Simulation summary

low-density non-crystalline InGaZnO4 (mass density 5.53 g/cm³), In atom (with a share of the trapped electrons; neighbours O at 2.16, 2.18, 2.18 and 2.34 Å; nearest metal Zn at 2.57 Å; 2.91 Å from the defect) at interstitial H (charge -1; as a hydroxyl; nearest metals Ga at 2.4 Å, Zn at 2.5 Å, Ga at 2.7 Å, In at 2.9 Å and Zn at 3.0 Å) | r²SCAN (remark: a learned potential made the glass; metals trap two of the electrons, and in HSE06 such forms are almost never as stable as charge +1; includes a lasting rearrangement of the glass) | increase in s-electron count within the atomic sphere relative to the same atom without the defect 0.18